Calculated properties

According to r2SCAN+rVV10 shifted to the HSE06 gap, Ag1 Al1 Cs2 Sb2 (#72) has a calculated onset above band gap of 0.72 eV, an onset of direct absorption at 10 per μm of 1.90 eV, a direct absorption at 589 nm of 12 per μm and an efficiency of an ideal solar cell 0.5 μm thick by direct absorption of 11.7 %.